| crystal | case | functional | remark | result |
|---|---|---|---|---|
| the aqueous cleavage of the Si-Si bond of SiH3-SiH3 (a cluster model of silicon) by HF | 1 further explicit water, etchant at 1 mol/L, direct path with no adduct | DLPNO-CCSD(T)/CBS//B3LYP-D4 plus ωB97M-V/SMD solvation | this method missed its lab check | Gibbs energy of the reactant complex relative to the separated reactants (25 °C) 27.6 kJ/mol; Gibbs energy of the product complex relative to the separated reactants (25 °C) -63.9 kJ/mol |
| H2SO4-promoted Si–N hydrolysis of the silicon nitride model cluster Si(NH2)2F-NHSiH3 in water | microsolvated by 3 additional H2O, c(preassociated etchant) = 1 mol/L, associative path | r2SCAN-D4/SMD//B3LYP-D4 | this method missed its lab check | Gibbs energy of the reactant complex relative to the separated reactants (25 °C) -8.5 kJ/mol; Gibbs energy of the first transition state relative to the separated reactants (Si-O forms, 25 °C) -3.0 kJ/mol |
| the aqueous cleavage of the Si-Si bond of SiF2-Si on an edge of a ten-atom cage cut from silicon and capped with H, as on a (100) face (a cluster model of silicon) by HF2⁻ with NH4⁺ | 3 further explicit waters, etchant at 1 mol/L, its parts already together, associative path | LC-ωPBE-D3(BJ)/SMD//B3LYP-D4 | this method missed its lab check | Gibbs energy of the reactant complex relative to the separated reactants (25 °C) 24.9 kJ/mol; Gibbs energy of the first transition state relative to the separated reactants (Si-F forms, 25 °C) 28.3 kJ/mol; Gibbs energy of the first intermediate relative to the separated reactants (adduct, 25 °C) 7.0 kJ/mol; Gibbs energy of the second intermediate relative to the separated reactants (with the bond broken and a new group on the center, 25 °C) 61.1 kJ/mol; Gibbs energy of the third transition state relative to the separated reactants (Si-O forms and H transfer, 25 °C) 69.1 kJ/mol; Gibbs energy of the product complex relative to the separated reactants (25 °C) -103.1 kJ/mol |
| the aqueous cleavage of the Si-N bond of Si(NHSiH3)2(NH2)-NHSiH3 (a cluster model of silicon nitride) by H2PO4⁻ | 3 further explicit waters, etchant at 1 mol/L, associative path | ωB97M-V/C-PCM//B3LYP-D4 | this method missed its lab check | Gibbs energy of the reactant complex relative to the separated reactants (25 °C) 29.7 kJ/mol; Gibbs energy of the first transition state relative to the separated reactants (Si-O forms, 25 °C) 50.7 kJ/mol; Gibbs energy of the first intermediate relative to the separated reactants (adduct, 25 °C) 10.9 kJ/mol; Gibbs energy of the second transition state relative to the separated reactants (H transfer, 25 °C) 27.8 kJ/mol; Gibbs energy of the second intermediate relative to the separated reactants (adduct, 25 °C) 27.9 kJ/mol; Gibbs energy of the third transition state relative to the separated reactants (Si-N breaks, 25 °C) 31.8 kJ/mol |
| Ga(OH)F(H2O)–OGa(OH)2(H2O) + H3O⁺(aq) (Ga–O acid hydrolysis, Ga2O3 cluster model) | 3 additional explicit water molecules, 1 M etchant, hydrolysis | PBE0-D3(BJ)/SMD//B3LYP-D4 | this method missed its lab check; includes the metal's uptake of water; the metal may hold too few waters; forms with a further bridge, which can be much lower, were left out | Gibbs energy of the reactant complex relative to the separated reactants (25 °C) -26.6 kJ/mol; Gibbs energy of the transition state relative to the separated reactants (Ga-O breaks, 25 °C) 19.7 kJ/mol; Gibbs energy of the product complex relative to the separated reactants (25 °C) -16.8 kJ/mol |
| Si-N bond breaking by HF(aq) plus H3O⁺(aq) in SiCN modeled as a SiF3-N(CH3)SiH3 cluster | microsolvated by 3 additional H2O, c(preassociated etchant) = 1 mol/L, associative path | ωB97M-V/SMD//B3LYP-D4 | this method missed its lab check | Gibbs energy of the reactant complex relative to the separated reactants (25 °C) 34.7 kJ/mol; Gibbs energy of the first transition state relative to the separated reactants (Si-F forms and H transfer, 25 °C) 49.2 kJ/mol; Gibbs energy of the first intermediate relative to the separated reactants (adduct, 25 °C) 28.3 kJ/mol; Gibbs energy of the second intermediate relative to the separated reactants (adduct, 25 °C) -32.9 kJ/mol; Gibbs energy of the product complex relative to the separated reactants (25 °C) -80.6 kJ/mol |
| cleavage of the Si–N bond of the silicon nitride cluster model SiF3-NHSiH3 by H3PO4 in aqueous solution | without additional explicit water molecules, etchant 1 mol L⁻¹, associative route | ωB97M-V/C-PCM//B3LYP-D4 | this method missed its lab check | Gibbs energy of the reactant complex relative to the separated reactants (25 °C) 24.6 kJ/mol; Gibbs energy of the first intermediate relative to the separated reactants (adduct, 25 °C) 19.2 kJ/mol; Gibbs energy of the second transition state relative to the separated reactants (H transfer, 25 °C) 29.2 kJ/mol; Gibbs energy of the second intermediate relative to the separated reactants (adduct, 25 °C) -10.9 kJ/mol; Gibbs energy of the third transition state relative to the separated reactants (Si-N breaks and H transfer, 25 °C) 25.5 kJ/mol; Gibbs energy of the product complex relative to the separated reactants (25 °C) -17.8 kJ/mol |
| the aqueous cleavage of the Si-O bond of Si(OH)F2-OSi(OH)3 (a cluster model of SiO2) by two HF | 3 further explicit waters, etchant at 1 mol/L, its parts already together, associative path | r2SCAN-D4/SMD//B3LYP-D4 | this method missed its lab check | Gibbs energy of the reactant complex relative to the separated reactants (25 °C) 1.1 kJ/mol; Gibbs energy of the first transition state relative to the separated reactants (Si-F forms, 25 °C) 26.0 kJ/mol; Gibbs energy of the first intermediate relative to the separated reactants (adduct, 25 °C) -1.4 kJ/mol; Gibbs energy of the second transition state relative to the separated reactants (3 H transfers, 25 °C) 6.6 kJ/mol; Gibbs energy of the second intermediate relative to the separated reactants (adduct, 25 °C) 5.3 kJ/mol; Gibbs energy of the third transition state relative to the separated reactants (Si-F forms and H transfer, 25 °C) 19.6 kJ/mol |
| Si-Ge bond oxidation in an aqueous medium with H2SO5 as the oxidizing agent (SiGe represented by a SiH(GeH3)(OH)-GeH3 cluster) | stepwise oxidation by 1 molar preassociated etchant with 3 added explicit waters | PBE0-D3(BJ)/SMD//B3LYP-D4 | this method missed its lab check | Gibbs energy of the reactant complex relative to the separated reactants (25 °C) 10.7 kJ/mol; Gibbs energy of the first transition state relative to the separated reactants (Si-O forms and H transfer, 25 °C) 64.8 kJ/mol; Gibbs energy of the first intermediate relative to the separated reactants (adduct, 25 °C) 56.0 kJ/mol; Gibbs energy of the second transition state relative to the separated reactants (H transfer, 25 °C) 57.2 kJ/mol; Gibbs energy of the second intermediate relative to the separated reactants (adduct, 25 °C) 46.9 kJ/mol; Gibbs energy of the third transition state relative to the separated reactants (Si-O forms, Ge-O forms, Si-Ge breaks, O-O breaks and H transfer, 25 °C) 78.2 kJ/mol |
| aqueous cleavage of the Si-Si bond of Si(OH)3-SiH2CH3 (a cluster model of carbon-doped silicon) by water | in neat water with 3 additional explicit waters, associative route | ωB97M-V/C-PCM//B3LYP-D4 | this method missed its lab check | Gibbs energy of the reactant complex relative to the separated reactants (25 °C) 17.7 kJ/mol; Gibbs energy of the first transition state relative to the separated reactants (Si-O forms and 3 H transfers, 25 °C) 114.7 kJ/mol; Gibbs energy of the intermediate relative to the separated reactants (adduct, 25 °C) 55.7 kJ/mol; Gibbs energy of the second transition state relative to the separated reactants (Si-Si breaks and 4 H transfers, 25 °C) 130.2 kJ/mol; Gibbs energy of the product complex relative to the separated reactants (25 °C) -102.3 kJ/mol |
| hydrolysis of the Ta–O bond in the Ta2O5 cluster model TaO(OH)2-OTaO(OH)2 by H2O in aqueous solution | 1 extra explicit H2O, pure water with no added etchant, hydrolytic mechanism | PBE0-D3(BJ)/SMD//B3LYP-D4 | this method missed its lab check; includes the metal's uptake of water; the metal may hold too few waters; forms with a further bridge, which can be much lower, were left out | Gibbs energy of the reactant complex relative to the separated reactants (25 °C) -29.2 kJ/mol; Gibbs energy of the product complex relative to the separated reactants (25 °C) 17.4 kJ/mol |
| OH⁻-induced splitting of Zr(OH)3-OZr(OH)3 (ZrO2 model cluster) at its Zr–O bond under aqueous conditions | no extra explicit H2O, [etchant] = 1 M, hydrolytic pathway | r2SCAN-D4/SMD//B3LYP-D4 | this method missed its lab check; includes the metal's uptake of water; the metal may hold too few waters; with so few waters the separated reactants lie too high, so the etchant seems too reactive; forms with a further bridge, which can be much lower, were left out | Gibbs energy of the reactant complex relative to the separated reactants (25 °C) -96.0 kJ/mol; Gibbs energy of the transition state relative to the separated reactants (Zr-O breaks, 25 °C) -21.3 kJ/mol; Gibbs energy of the product complex relative to the separated reactants (25 °C) -21.3 kJ/mol |
| NH3-assisted Si-N hydrolysis step in aqueous etching of SiCN (modeled by the Si(CH3)3-NHSiH3 cluster) | plus 3 explicit H2O, etchant conc. 1 M, proceeding associatively | r2SCAN-D4/SMD//B3LYP-D4 | this method missed its lab check | Gibbs energy of the reactant complex relative to the separated reactants (25 °C) 26.2 kJ/mol; Gibbs energy of the first transition state relative to the separated reactants (Si-O forms, 25 °C) 107.8 kJ/mol; Gibbs energy of the intermediate relative to the separated reactants (adduct, 25 °C) 101.9 kJ/mol; Gibbs energy of the product complex relative to the separated reactants (25 °C) -14.0 kJ/mol |
| cleavage of the Y–O bond of Y(OH)2(H2O)–OSi(OH)3, a molecular model of yttrium silicate, by HF together with H3O⁺ in water | 3 extra explicit H2O, [preassociated etchant] = 1 M, via initial coordination of the entering group to the metal | ωB97M-V/C-PCM//B3LYP-D4 | this method missed its lab check; includes the metal's uptake of water; the metal may hold too few waters; forms with a further bridge, which can be much lower, were left out | Gibbs energy of the reactant complex relative to the separated reactants (25 °C) -215.8 kJ/mol; Gibbs energy of the first transition state relative to the separated reactants (Y-F forms, 25 °C) -185.2 kJ/mol; Gibbs energy of the intermediate relative to the separated reactants (with the bond whole and a new group other than water on the metal, 25 °C) -229.8 kJ/mol; Gibbs energy of the second transition state relative to the separated reactants (Y-O breaks, 25 °C) -188.3 kJ/mol; Gibbs energy of the product complex relative to the separated reactants (25 °C) -203.3 kJ/mol |
| Ge–H bond oxidation in GeH3-H by aqueous ClO⁻ | single-step oxidation in 1 M etchant, 3 extra water molecules treated explicitly | r2SCAN-D4/SMD//B3LYP-D4 | this method missed its lab check | Gibbs energy of the reactant complex relative to the separated reactants (25 °C) 27.1 kJ/mol; Gibbs energy of the transition state relative to the separated reactants (Ge-O forms, H-O forms, Ge-H breaks and O-Cl breaks, 25 °C) 80.7 kJ/mol; Gibbs energy of the product complex relative to the separated reactants (25 °C) -315.0 kJ/mol |
| SiF3–OSi(OH)3 + H3O⁺(aq) (Si–O acid hydrolysis, SiO2 cluster model) | plus 6 explicit H2O, etchant conc. 1 M, proceeding associatively | r2SCAN-D4/SMD//B3LYP-D4 | this method missed its lab check; probably too high, as the hydronium must stay beside the bond | Gibbs energy of the reactant complex relative to the separated reactants (25 °C) 14.0 kJ/mol; Gibbs energy of the first intermediate relative to the separated reactants (adduct, 25 °C) 8.9 kJ/mol; Gibbs energy of the second transition state relative to the separated reactants (H transfer, 25 °C) 34.2 kJ/mol; Gibbs energy of the second intermediate relative to the separated reactants (adduct, 25 °C) 33.9 kJ/mol; Gibbs energy of the third transition state relative to the separated reactants (Si-O breaks, 25 °C) 37.5 kJ/mol; Gibbs energy of the product complex relative to the separated reactants (25 °C) 25.6 kJ/mol |
| the aqueous cleavage of the Si-O bond of SiF3-OGa(OH)2(H2O) (a cluster model of a silicate of Ga) by water | 3 further explicit waters, in pure water, associative path | LC-ωPBE-D3(BJ)/SMD//B3LYP-D4 | this method missed its lab check; includes the metal's uptake of water; the metal may hold too few waters; forms with a further bridge, which can be much lower, were left out | Gibbs energy of the reactant complex relative to the separated reactants (25 °C) -17.9 kJ/mol; Gibbs energy of the first transition state relative to the separated reactants (Si-O forms and H transfer, 25 °C) 14.0 kJ/mol; Gibbs energy of the first intermediate relative to the separated reactants (adduct, 25 °C) -4.5 kJ/mol; Gibbs energy of the second transition state relative to the separated reactants (H transfer, 25 °C) 7.9 kJ/mol; Gibbs energy of the second intermediate relative to the separated reactants (adduct, 25 °C) -8.9 kJ/mol; Gibbs energy of the third transition state relative to the separated reactants (Si-O breaks, 25 °C) 23.7 kJ/mol |
| H2F3⁻-induced splitting of Si(OH)F2-OSi(OH)3 (SiO2 model cluster) at its Si–O bond under aqueous conditions | plus 3 explicit H2O, etchant conc. 1 M, proceeding associatively | PBE0-D3(BJ)/SMD//B3LYP-D4 | this method missed its lab check | Gibbs energy of the reactant complex relative to the separated reactants (25 °C) -12.2 kJ/mol; Gibbs energy of the first transition state relative to the separated reactants (Si-F forms, 25 °C) 17.1 kJ/mol; Gibbs energy of the first intermediate relative to the separated reactants (adduct, 25 °C) -6.6 kJ/mol; Gibbs energy of the second transition state relative to the separated reactants (H transfer, 25 °C) 0.4 kJ/mol; Gibbs energy of the second intermediate relative to the separated reactants (adduct, 25 °C) -12.5 kJ/mol; Gibbs energy of the third transition state relative to the separated reactants (Si-F forms and H transfer, 25 °C) 19.2 kJ/mol |
| cleavage of the Si(OH)2-Si back bond (the Si-Si bond) by aqueous HF2⁻ and NH4⁺ on an edge of a ten-atom Si cluster capped with H, representing a Si(100) face | microsolvated by 3 additional H2O, c(preassociated etchant) = 1 mol/L, associative path | PBE0-D3(BJ)/SMD//B3LYP-D4 | this method missed its lab check | Gibbs energy of the reactant complex relative to the separated reactants (25 °C) 4.5 kJ/mol; Gibbs energy of the first transition state relative to the separated reactants (Si-F forms, 25 °C) 55.0 kJ/mol; Gibbs energy of the first intermediate relative to the separated reactants (adduct, 25 °C) 46.7 kJ/mol; Gibbs energy of the second transition state relative to the separated reactants (Si-Si breaks, 25 °C) 42.0 kJ/mol; Gibbs energy of the second intermediate relative to the separated reactants (with the bond broken and a new group on the center, 25 °C) 27.8 kJ/mol; Gibbs energy of the third transition state relative to the separated reactants (3 H transfers, 25 °C) 33.2 kJ/mol |
| OH⁻-induced splitting of Si(OH)3-N(CH3)SiH3 (SiCN model cluster) at its Si–N bond under aqueous conditions | plus 3 explicit H2O, etchant conc. 1 M, proceeding associatively | PBE0-D3(BJ)/SMD//B3LYP-D4 | this method missed its lab check | Gibbs energy of the reactant complex relative to the separated reactants (25 °C) -16.2 kJ/mol; Gibbs energy of the first transition state relative to the separated reactants (Si-O forms, 25 °C) 52.1 kJ/mol; Gibbs energy of the first intermediate relative to the separated reactants (adduct, 25 °C) 27.1 kJ/mol; Gibbs energy of the second transition state relative to the separated reactants (H transfer, 25 °C) 43.6 kJ/mol; Gibbs energy of the second intermediate relative to the separated reactants (adduct, 25 °C) 28.3 kJ/mol; Gibbs energy of the third transition state relative to the separated reactants (Si-N breaks, 25 °C) 38.6 kJ/mol |
| H3PO4-mediated splitting of the Ga–O bond in the Ga(OH)2(H2O)-OSi(OH)3 cluster model of gallium silicate in aqueous media | 3 additional explicit water molecules, 1 M etchant, pathway in which the metal first binds the incoming group | LC-ωPBE-D3(BJ)/SMD//B3LYP-D4 | this method missed its lab check; includes the metal's uptake of water; the metal may hold too few waters; forms with a further bridge, which can be much lower, were left out | Gibbs energy of the reactant complex relative to the separated reactants (25 °C) -21.6 kJ/mol; Gibbs energy of the first intermediate relative to the separated reactants (with the bond whole and a new group other than water on the metal, 25 °C) 3.1 kJ/mol; Gibbs energy of the second transition state relative to the separated reactants (H transfer, 25 °C) 1.8 kJ/mol; Gibbs energy of the second intermediate relative to the separated reactants (with the bond whole and a new group other than water on the metal, 25 °C) -35.0 kJ/mol; Gibbs energy of the third intermediate relative to the separated reactants (with the bond whole and a new group other than water on the metal, 25 °C) -18.3 kJ/mol; Gibbs energy of the fourth transition state relative to the separated reactants (Ga-O breaks, 25 °C) -9.6 kJ/mol |
| hydrolysis of the Si–O bond in the SiO2 cluster model Si(OH)2F-OSiH3 by H2O in aqueous solution | without additional explicit water molecules, etchant 1 mol L⁻¹, associative route | r2SCAN-D4/SMD//B3LYP-D4 | this method missed its lab check | Gibbs energy of the reactant complex relative to the separated reactants (25 °C) 1.7 kJ/mol; Gibbs energy of the first transition state relative to the separated reactants (Si-O forms, 25 °C) 38.6 kJ/mol; Gibbs energy of the intermediate relative to the separated reactants (adduct, 25 °C) 36.5 kJ/mol; Gibbs energy of the second transition state relative to the separated reactants (Si-O breaks and H transfer, 25 °C) 116.4 kJ/mol; Gibbs energy of the product complex relative to the separated reactants (25 °C) 22.5 kJ/mol |
| the aqueous cleavage of the Al-O bond of AlCl2(H2O)-OAl(OH)2(H2O) (a cluster model of Al2O3) by acid hydrolysis with H3O⁺ | 3 further explicit waters, etchant at 1 mol/L, hydrolysis | PBE0-D3(BJ)/SMD//B3LYP-D4 | this method missed its lab check; includes the metal's uptake of water; the metal may hold too few waters; forms with a further bridge, which can be much lower, were left out | Gibbs energy of the reactant complex relative to the separated reactants (25 °C) -32.4 kJ/mol; Gibbs energy of the transition state relative to the separated reactants (Al-O breaks, 25 °C) -2.3 kJ/mol; Gibbs energy of the product complex relative to the separated reactants (25 °C) -16.8 kJ/mol |
| Si(OSiH3)(OH)2–OH + H3O⁺(aq) (Si–O acid hydrolysis, SiO2 cluster model) | plus 3 explicit H2O, etchant conc. 1 M, proceeding associatively | PBE0-D3(BJ)/SMD//B3LYP-D4 | this method missed its lab check; probably too high, as the hydronium must stay beside the bond | Gibbs energy of the reactant complex relative to the separated reactants (25 °C) 21.2 kJ/mol; Gibbs energy of the first transition state relative to the separated reactants (Si-O forms and H transfer, 25 °C) 68.9 kJ/mol; Gibbs energy of the intermediate relative to the separated reactants (adduct, 25 °C) 62.9 kJ/mol; Gibbs energy of the second transition state relative to the separated reactants (Si-O breaks and H transfer, 25 °C) 69.9 kJ/mol; Gibbs energy of the product complex relative to the separated reactants (25 °C) 22.7 kJ/mol |
| aqueous-phase scission of the gallium–nitrogen bond in Ga(NH2)2(NH3)-NHGa(NH2)2(NH3) (a molecular model for GaN) by HF | 3 additional explicit water molecules, 1 M etchant, pathway in which the metal first binds the incoming group | LC-ωPBE-D3(BJ)/SMD//B3LYP-D4 | this method missed its lab check; includes the metal's uptake of water; the metal may hold too few waters; forms with a further bridge, which can be much lower, were left out | Gibbs energy of the reactant complex relative to the separated reactants (25 °C) -167.6 kJ/mol; Gibbs energy of the first transition state relative to the separated reactants (Ga-F forms, 25 °C) -117.7 kJ/mol; Gibbs energy of the intermediate relative to the separated reactants (with the bond whole and a new group other than water on the metal, 25 °C) -137.4 kJ/mol; Gibbs energy of the second transition state relative to the separated reactants (Ga-N breaks, 25 °C) -97.0 kJ/mol; Gibbs energy of the product complex relative to the separated reactants (25 °C) -152.3 kJ/mol |
| In(OH)2(H2O)–AsH2 + H3O⁺(aq) (In–As acid hydrolysis, InAs cluster model) | 6 additional explicit water molecules, 1 M etchant, hydrolysis | ωB97M-V/C-PCM//B3LYP-D4 | this method missed its lab check; includes the metal's uptake of water; the metal may hold too few waters | Gibbs energy of the reactant complex relative to the separated reactants (25 °C) -68.3 kJ/mol; Gibbs energy of the first transition state relative to the separated reactants (3 H transfers, 25 °C) 41.5 kJ/mol; Gibbs energy of the intermediate relative to the separated reactants (with the bond whole and no new group other than water on the metal, 25 °C) -21.2 kJ/mol; Gibbs energy of the product complex relative to the separated reactants (25 °C) -18.2 kJ/mol |
| OH⁻-induced splitting of AlCl2(H2O)-NHAl(OH)2(H2O) (AlN model cluster) at its Al–N bond under aqueous conditions | 3 additional explicit water molecules, 1 M etchant, hydrolysis | ωB97M-V/C-PCM//B3LYP-D4 | this method missed its lab check; includes the metal's uptake of water; the metal may hold too few waters; forms with a further bridge, which can be much lower, were left out | Gibbs energy of the reactant complex relative to the separated reactants (25 °C) -79.5 kJ/mol; Gibbs energy of the transition state relative to the separated reactants (Al-N breaks, 25 °C) -49.9 kJ/mol; Gibbs energy of the product complex relative to the separated reactants (25 °C) -133.6 kJ/mol |
| Si(OH)F2-CH2SiH3 Si-C bond oxidation by aqueous H2O2, cluster model of SiC or SiCO | multistep oxidation in 1 M etchant with 3 extra explicit solvent waters | DLPNO-CCSD(T)/CBS//B3LYP-D4 plus ωB97M-V/SMD solvation | this method missed its lab check | Gibbs energy of the reactant complex relative to the separated reactants (25 °C) 26.8 kJ/mol; Gibbs energy of the intermediate relative to the separated reactants (adduct, 25 °C) 73.2 kJ/mol; Gibbs energy of the second transition state relative to the separated reactants (C-O forms, Si-C breaks, O-O breaks and H transfer, 25 °C) 132.9 kJ/mol; Gibbs energy of the product complex relative to the separated reactants (25 °C) -299.9 kJ/mol |
| solution-phase (aqueous) cleavage of Si-O in Si(OH)3-OH by the OH⁻ ion | plus 2 explicit H2O, etchant conc. 1 M, proceeding associatively | r2SCAN-D4/SMD//B3LYP-D4 | this method missed its lab check | Gibbs energy of the reactant complex relative to the separated reactants (25 °C) -21.9 kJ/mol; Gibbs energy of the first transition state relative to the separated reactants (Si-O forms, 25 °C) 25.0 kJ/mol; Gibbs energy of the intermediate relative to the separated reactants (adduct, 25 °C) 4.0 kJ/mol; Gibbs energy of the second transition state relative to the separated reactants (Si-O breaks, 25 °C) 26.1 kJ/mol; Gibbs energy of the product complex relative to the separated reactants (25 °C) -25.1 kJ/mol |
| aqueous cleavage of the Si-N bond of Si(OSi(OH)3)(OH)2-NHSiH3 (a cluster model of nitride with silica on it) by HF with H3PO4 | microsolvated by 3 additional H2O, c(preassociated etchant) = 1 mol/L, associative path | LC-ωPBE-D3(BJ)/SMD//B3LYP-D4 | this method missed its lab check | Gibbs energy of the reactant complex relative to the separated reactants (25 °C) 9.9 kJ/mol; Gibbs energy of the first transition state relative to the separated reactants (Si-F forms, 25 °C) 23.9 kJ/mol; Gibbs energy of the intermediate relative to the separated reactants (adduct, 25 °C) -14.9 kJ/mol; Gibbs energy of the second transition state relative to the separated reactants (Si-N breaks, 25 °C) -5.3 kJ/mol; Gibbs energy of the product complex relative to the separated reactants (25 °C) -51.9 kJ/mol |
| OH⁻-induced splitting of Si(OH)3-OSiH3 (SiO2 model cluster) at its Si–O bond under aqueous conditions | plus 6 explicit H2O, etchant conc. 1 M, proceeding associatively | r2SCAN-D4/SMD//B3LYP-D4 | this method missed its lab check | Gibbs energy of the reactant complex relative to the separated reactants (25 °C) -21.9 kJ/mol; Gibbs energy of the first transition state relative to the separated reactants (Si-O forms and H transfer, 25 °C) 34.2 kJ/mol; Gibbs energy of the intermediate relative to the separated reactants (adduct, 25 °C) 2.8 kJ/mol; Gibbs energy of the second transition state relative to the separated reactants (Si-O breaks, 25 °C) 23.5 kJ/mol; Gibbs energy of the product complex relative to the separated reactants (25 °C) -27.8 kJ/mol |
| the aqueous cleavage of the Ge-Si bond of Ge(SiH3)2(OH)-SiH3 (a cluster model of SiGe) by acid hydrolysis with H3O⁺ | 3 further explicit waters, etchant at 1 mol/L, direct path with no adduct | PBE0-D3(BJ)/SMD//B3LYP-D4 | this method missed its lab check; probably too high, as the hydronium must stay beside the bond | Gibbs energy of the reactant complex relative to the separated reactants (25 °C) 16.4 kJ/mol; Gibbs energy of the transition state relative to the separated reactants (Ge-O forms, Ge-Si breaks and H transfer, 25 °C) 176.8 kJ/mol; Gibbs energy of the product complex relative to the separated reactants (25 °C) 23.9 kJ/mol |